With HSE06, we obtain for substitutional beryllium on the boron site complexed with substitutional carbon on the nitrogen site in hexagonal BN (at the measured lattice, charge 0, spin 1, about C2v symmetry, nucleus: B with 3 N at 1.44 to 1.45 Å, 3.74 Å from the atom with the most spin, mean of 2 alike) (remark: the ground state is unsure; in a test radical the isotropic part was over 25% off the all-electron value) an isotropic component of the boron-11 hyperfine interaction of 3.46 MHz and a ¹¹B anisotropic hyperfine constant b (A∥ = a + 2b) of 0.98 MHz.